First-principles data

r²SCAN+rVV10 gives a gain peak (mostly the O-H stretch of OH bonded to Hf and Si) in the infrared difference spectrum (after less before, reacting groups only, field normal to the surface, 20 cm-1 line width) of the step O-HfCl3* + H2O → O-HfCl2(OH)* + HCl (earlier: HfCl4 binds at O-H and loses Cl as HCl) on α-cristobalite SiO2(101) with 4.9 single silanols per nm² (1.6 nm² cell) (remark: such values missed their lab check in r2SCAN+rVV10; the product may have lower forms) a harmonic frequency of 3700 1/cm.

RPBE at r²SCAN's lattice gives a N–H defect pair (N(Si)–Hᵢ) in diamond cubic silicon (charge 0, C3v symmetry, local vibrational mode: the highest of 3, mainly a stretch of Si-H) a vibrational wavenumber in the harmonic approximation using a cell with 64 sites and a single k point of 2185 1/cm.

rev-vdW-DF2 gives the band of the N-H stretch of NH bonded to three Al (one mode per cell) at the reacting site after the step N2H4(g) → N2H3* + H* (at two bonded surface atoms (bare Al and bare N)) on clean AlN(10-10) (slab model with a cell area of 1.2 nm²) (remark: the product may have lower forms) a harmonic frequency of 3315 1/cm.

DFT (PBEsol) gives the band of the C-H stretch of CH2 bonded to C and N (the higher in wavenumber of 2 such; one mode per cell) at the reacting site after the step O-H* + Hf(NEtMe)4 → O-Hf(NEtMe)3* + HNEtMe on (OH + H)/Ge(100)-(2×1) with one pair on every dimer and all pairs oriented alike along the row (slab model with a cell area of 1.3 nm²) (remark: the product may have lower forms) a harmonic frequency of 2954 1/cm.